crystal  case  functional  remark  result
Cl diffusion along the coincidence interface of Cu(111) with O-terminated α-quartz SiO2(0001)  matched at 4:1 surface cells, rotated by 0°, SiO2 strained by 2.8% and 2.8%  RPBE  the same calculation in r2SCAN missed its lab check; an idealized interface  migration barrier of the pair of substitutional Cl and a vacancy on Cu sites (along [-101]) 1.49 eV; migration barrier of the pair of substitutional Cl and a vacancy on Cu sites (along [1-21]) 1.49 eV
Cl diffusion along the coincidence interface of Cu(111) with bcc Ta(110)  14:10 interface supercell, azimuthal rotation 10.2°, misfit strain of 3.1% and -2.7% taken up by Ta  PBEsol  the same calculation in r2SCAN missed its lab check; an idealized interface  migration barrier of the pair of substitutional Cl and a vacancy on Cu sites (along [-101]) 2.18 eV; migration barrier of the pair of substitutional Cl and a vacancy on Cu sites (along [1-21]) 2.18 eV; migration barrier of the Cl interstitial or interstitialcy (along [-101]) 1.76 eV; migration barrier of the Cl interstitial or interstitialcy (along [1-21]) 1.76 eV